Simulation summary

We ran r2SCAN's bands fitted to HSE06's (with spin-orbit coupling) on ZnCu<sub>2</sub>SiSe<sub>2</sub>S<sub>2</sub> (#7) (temperature: 600, bands: hse06, carriers: holes, doping: 19) and found that its electronic band gap used (HSE06 hybrid functional, spin-orbit effects included) is 2.51 eV.

When AlY<sub>3</sub>O<sub>6</sub> (#36) is calculated with r2SCAN's bands fitted to HSE06's (with spin-orbit coupling), the electronic band gap used (HSE06 hybrid functional, spin-orbit effects included) is 6.10 eV.

When Na<sub>2</sub>SiSe<sub>3</sub> (#36) is calculated with r2SCAN's bands fitted to HSE06's (with spin-orbit coupling), the electronic band gap used (HSE06 hybrid functional, spin-orbit effects included) is 3.16 eV.

When GeBr<sub>2</sub>F<sub>2</sub> (#15) is calculated with r2SCAN's bands fitted to HSE06's (with spin-orbit coupling), the electronic band gap used (HSE06 hybrid functional, spin-orbit effects included) is 4.74 eV.

When orthorhombic InLaO<sub>3</sub> (#62) is calculated with r2SCAN's bands fitted to HSE06's (with spin-orbit coupling), the electronic band gap used (HSE06 hybrid functional, spin-orbit effects included) is 4.31 eV.

We ran r2SCAN's bands fitted to HSE06's (with spin-orbit coupling) on CdSc2Se4 (Fd-3m) and found that its electronic band gap used (HSE06 hybrid functional, spin-orbit effects included) is 1.20 eV.

When Zn<sub>5</sub>TeSe<sub>4</sub> (#119) is calculated with r2SCAN's bands fitted to HSE06's (with spin-orbit coupling), the electronic band gap used (HSE06 hybrid functional, spin-orbit effects included) is 1.76 eV.

We ran r2SCAN's bands fitted to HSE06's (with spin-orbit coupling) on NbBr<sub>2</sub>Cl<sub>2</sub> (#71) and found that its electronic band gap used (HSE06 hybrid functional, spin-orbit effects included) is 2.01 eV.

When Be<sub>2</sub>GeSiAs<sub>4</sub> (#82) is calculated with r2SCAN's bands fitted to HSE06's (with spin-orbit coupling), the electronic band gap used (HSE06 hybrid functional, spin-orbit effects included) is 1.15 eV.

When BiIrSe (P213) is calculated with r2SCAN's bands fitted to HSE06's (with spin-orbit coupling), the electronic band gap used (HSE06 hybrid functional, spin-orbit effects included) is 1.03 eV.

When KAlH2 (Cmcm) is calculated with r2SCAN's bands fitted to HSE06's (with spin-orbit coupling), the electronic band gap used (HSE06 hybrid functional, spin-orbit effects included) is 1.77 eV.

When SrMg2P2 (P-3m1) is calculated with r2SCAN's bands fitted to HSE06's (with spin-orbit coupling), the electronic band gap used (HSE06 hybrid functional, spin-orbit effects included) is 2.09 eV.

We ran r2SCAN's bands fitted to HSE06's (with spin-orbit coupling) on CaSrP<sub>2</sub> (#189) and found that its electronic band gap used (HSE06 hybrid functional, spin-orbit effects included) is 1.11 eV.

We ran r2SCAN's bands fitted to HSE06's (with spin-orbit coupling) on ZnCd<sub>2</sub>Se<sub>2</sub>S (#36) and found that its electronic band gap used (HSE06 hybrid functional, spin-orbit effects included) is 1.94 eV.

When Al<sub>2</sub>TeSe<sub>4</sub> (#87) is calculated with r2SCAN's bands fitted to HSE06's (with spin-orbit coupling), the electronic band gap used (HSE06 hybrid functional, spin-orbit effects included) is 2.18 eV.

We ran r2SCAN's bands fitted to HSE06's (with spin-orbit coupling) on CuBi<sub>2</sub>Se<sub>3</sub>Cl (#12) (temperature: 900, bands: hse06, carriers: electrons, doping: 19) and found that its electronic band gap used (HSE06 hybrid functional, spin-orbit effects included) is 0.66 eV.